{"compound": "amorphous InGaZnO4", "system": "O atom (bonded to 2 In and 1 Zn at 1.91 to 2.10 Å), defect-free, quenched sample 1", "method": "r2SCAN with semicore states", "remark": "such values missed their lab check; a learned potential made the glass", "¹⁷O C_Q [MHz]": 5.49}